{"formula": "orthorhombic TiAg₂BaS₄", "sg": "I222, No. 23", "xc": "r2SCAN meta-GGA", "electron Fröhlich coupling constant": 2.07, "conduction-band polaron binding energy [meV]": 44, "polaronic electron mass [mₑ]": 1.4, "α_h": 1.22, "E_b (hole polaron) [meV]": 26, "polaron effective mass m_p* (holes) [mₑ]": 0.45}
{"formula": "monoclinic BaSeO₃", "sg": "P2₁/m, No. 11", "case": "at 300 K", "xc": "r2SCAN meta-GGA", "lattice thermal conductivity κ_L in the a direction [W/m-K]": 2.4, "κ_ph ∥ b [W/m-K]": 1.9, "c-axis phonon thermal conductivity k_ph [W/m-K]": 1.8}
{"formula": "trigonal AlBaGeH", "sg": "P3m1, No. 156", "xc": "r2SCAN meta-GGA", "first-neighbor distance r(Al–H) [Å]": 1.72, "first-neighbor distance r(Al–Ge) [Å]": 2.55, "first-neighbor distance r(Ba–H) [Å]": 2.61}
{"formula": "monoclinic AlRb₆Sb₃", "sg": "P2₁/m, No. 11", "xc": "r2SCAN+rVV10", "specific heat at constant volume at 298 K [kJ/(kg K)]": 0.269}